Within ωB97M-V//PBE0-D3(BJ), the gas-phase reaction Hf(NH2)3(NMe2) → Hf(NH2)2(NMe2) + NH2 (remark: not checked against measurements; a structure keeps a stray imaginary mode) is found to have a bond dissociation enthalpy (BDE) at 298 K of 444.0 kJ/mol, a free energy change ΔG for the reaction at 298 K, 1 bar of 397 kJ/mol, a free energy change ΔG for the reaction at 500 K, 1 bar of 365 kJ/mol and a free energy change ΔG for the reaction at 700 K, 1 bar of 335 kJ/mol.

Within LDA, lanthanum-doped ZrO2, monoclinic P21/c polymorph, 12.5% cation-site substitution, 3.12% of O sites vacant as compensation (clamped to the polar phase's (001) plane at -2% biaxial strain, in its own lowest orientation, one quasi-random Zr28La4O62 cell) (remark: not checked against measurements) is found to have a mean strain-clamped static permittivity, electronic plus ionic of 23.5, a clamped out-of-plane static dielectric constant with the long axis normal to the film and the 2-fold axis in-plane of 19.7, a direction-averaged optical permittivity of 5.23, a lowest principal static κ at fixed strain of 18.5, an intermediate principal component of the static permittivity tensor (clamped) of 20.9 and a largest eigenvalue of the static dielectric tensor at fixed strain of 31.0.

An O atom (bonded to 3 Ga; 2.75 Å from the defect) at an O vacancy (charge +2; the missing O was bonded to 3 Ga; nearest metals Ga at 2.2 Å, Ga at 2.4 Å, Ga at 2.7 Å, Ga at 3.4 Å and Ga at 3.5 Å) in Ga2O3 in the amorphous phase was studied in HSE06 on r2SCAN geometries (remark: such values missed their lab check; a learned potential made the glass), where its C_Q (e²qQ/h) of ¹⁷O equals 5.23 MHz.

Within r2SCAN, Cl on O's site in amorphous In-Ga-Zn oxide (In:Ga:Zn = 1:1:2) (at an O site originally bonded to Zn at 1.94 Å, Zn at 2.00 Å, In at 2.12 Å, Ga at 2.14 Å, Fermi level at the conduction band minimum, against ½Cl2 and ½O2) (remark: a learned potential made the glass; not checked against measurements; one site in one model; includes a lasting rearrangement of the glass) is found to have a ΔEf (charge -1) of 3.33 eV.

Within ωB97X-D3(BJ), the transition state of the gas-phase oxidative addition Ru(C2H5)Cp(CO) + CH4 → RuH(C2H5)(CH3)Cp(CO) (singlet path, step 2 of 2) is found to have a r_C–H (bond cleaved in the reaction) of 1.59 Å, a Mayer bond order for the carbon–hydrogen bond that undergoes cleavage in the reaction of 0.27, a Ru-C bond distance (bond that forms during the reaction) of 2.19 Å, a Ru-C Mayer bond order (bond formed by the reaction) of 0.72, a Ru-H bond distance (bond that forms during the reaction) of 1.57 Å and a Ru-H Mayer bond order (bond formed by the reaction) of 0.64.

Within r2SCAN ΔSCF on r2SCAN+rVV10 geometries, a Cl atom (in AlCl2; bonded to Al; one of 2 alike) of the adsorbed product of the step Si-H* + AlCl3 → Si-AlCl2* + HCl on 2×1-reconstructed Si(100) slab with both atoms of every dimer singly H-terminated (coverage 0.85 per nm²) (remark: not checked against measurements; the product may have lower forms) is found to have a Cl 2p3/2 binding energy shift relative to Cl bonded to Al in gas-phase AlCl3 of -2.18 eV, a Cl 2p3/2 initial-state shift vs. Al-bound Cl in AlCl3(g) of -0.54 eV and a final-state relaxation contribution to the Cl 2p3/2 chemical shift from chlorine bonded to aluminum in the free AlCl3 molecule of -1.64 eV.

Within r2SCAN, an O atom (bonded to 1 In, 1 Ga and 1 Zn; 3.49 Å from the defect) at an O vacancy (charge 0; the missing O was bonded to 1 In, 1 Ga and 1 Zn; nearest metals Ga at 1.7 Å, In at 1.8 Å, Zn at 2.5 Å, Zn at 3.3 Å and Zn at 3.5 Å) in amorphous In-Ga-Zn oxide (In:Ga:Zn = 1:3:6) (remark: such values missed their lab check; a learned potential made the glass) is found to have a C_Q (e²qQ/h) of ¹⁷O of 4.84 MHz and an asymmetry ηQ of the quadrupole coupling tensor of 0.74.

Within RPBE, a 2-atom Ir cluster on Ru(0001) (unreacted with the surface) (remark: the same calculation in r2SCAN+rVV10 missed its lab check) is found to have an energy of the heaped or upright form less the flat-lying form of 2.45 eV.

An O atom (bonded to 1 Si at 1.66 Å and 3 Ga at 2.05 to 2.21 Å; 1.3 Å into the β-Ga2O3 from the interface) in a stack of amorphous SiO2 layer on beta-Ga2O3(-201) was studied in r2SCAN ΔSCF on HSE06 geometries (remark: atoms' shifts narrowly missed their lab check; one small model of the interface), where its O 1s core-level shift relative to the mean binding energy inside the β-Ga2O3 equals 1.15 eV.

Within transition-state theory on r2SCAN+rVV10, the reaction Hf(OtBu)4 → Hf(OtBu)3* + OtBu* (Hf(OtBu)4 = tetrakis(tert-butoxo)hafnium) on hydroxylated monoclinic ZrO2(-111), with 4.5 bridging OH per nm² (1.33 nm² cell, gas at 10 Pa) (remark: this method missed its lab check on sticking probabilities; a lower path may exist; crowded by its periodic images; includes a rearrangement of the surface; the saddle may be that of another motion; with estimated vibrations) is found to have a log₁₀ of the Arrhenius prefactor for the surface reaction starting from the adsorbed state, in s⁻¹, at 250 °C of 13.5 and a lg(k/s⁻¹) for the reaction starting from the adsorbed state, 250 °C of 3.7.

A Zn atom (bonded to 5 O; 2.84 Å from the defect) at interstitial H (charge -1; as H on metal; nearest metals Ga at 1.6 Å, Zn at 2.5 Å, Zn at 2.8 Å, Ga at 3.1 Å and Ga at 3.2 Å) in InGaZnO4 (amorphous, quench rate = 270 K/ps) was studied in HSE06 on r2SCAN geometries (remark: such values missed their lab check; a learned potential made the glass; usually not the lowest form at this charge), where its nuclear quadrupole coupling constant C_Q of ⁶⁷Zn equals -24.8 MHz.

Within PBEsol, wurtzite AlN with Mg on 16.7% of the cation sites and Si on 16.7% of the cation sites (stress-free, one quasi-random Al32Mg8Si8N48 cell) (remark: not checked against measurements) is found to have an a-axis lattice parameter of 3.126 Å and a c of 4.994 Å.

Within r2SCAN on HSE06 geometries, substitutional O on the P site (OP) in zinc-blende InP [F-43m] (charge 0, spin 1/2, about Td symmetry, nucleus: P with 4 In at 2.56 Å, 7.23 Å from the atom with the most spin, mean of 12 alike, the lower in isotropic coupling's size of 2 such) (remark: the isotropic part lacks core polarization) is found to have an isotropic component of the phosphorus-31 hyperfine tensor of 3.30 MHz and a dipolar ³¹P hyperfine coupling T (A∥ = A_iso + 2T) of 0.30 MHz.

Within r2SCAN+rVV10, the reaction Ti-O + H2 → Ti-H + H-O of one molecule with one Ti-O bond in TiO2 glass (at one 1.83 Å bond picked for a low transition state, with the attacked Ti bonded to 6 O, and the leaving O to 2 Ti at an angle of 146° to the bond) (remark: barely checked against measurements; a learned potential made the glass; other bonds change too; probably about 0.2 eV too low, to judge by coupled cluster on molecules; the search is unsure in glasses with a metal; reducing the cations instead may be far more favourable; the attacked bond doesn't fully break; a higher saddle may lie on the way) is found to have an energy of the activated complex relative to the free gas and the bare glass of 1.17 eV and an ETS − E(lowest state of the molecule beside the bond) of 0.87 eV.

Within PBEsol (partly with r2SCAN force constants) + T-matrix and Boltzmann transport, interstitial O in zinc-blende GeSi [F-43m] (ordered model, neutral) (remark: the same calculation in r2SCAN missed its lab check; from a small supercell, whose images affect the defect strongly; the real, disordered material conducts heat much less well; rough, as an atom is too loosely held to be harmonic) is found to have a lattice thermal conductivity at 300 K for a defect concentration of 1 × 10¹⁷ cm⁻³ of 109 W/mK, a κ_lat(300 K) at a defect concentration of 1×10¹⁸ cm⁻³ of 108 W/mK, a κL at 300 K with 1 × 10¹⁹ defects/cm³ of 98.4 W/mK, a phonon thermal conductivity at 300 K and a defect density of 1 × 10²⁰ cm⁻³ of 63.5 W/mK and a lattice thermal conductivity at 300 K for a defect concentration of 1 × 10²¹ cm⁻³ of 25.7 W/mK.

a free pair of neutral chlorine and antimony atoms (lowest electronic state found, relative to the separate atoms) was studied in scalar-relativistic LDA (remark: not checked against measurements), where its E_int at R = 1.2 Å equals 64.06 eV, its E_int at R = 1.3 Å equals 41.97 eV, its E_int at R = 1.4 Å equals 26.50 eV, its E_int at R = 1.5 Å equals 15.81 eV, its E_int at R = 1.6 Å equals 8.540 eV and its E_int at R = 1.8 Å equals 0.491 eV.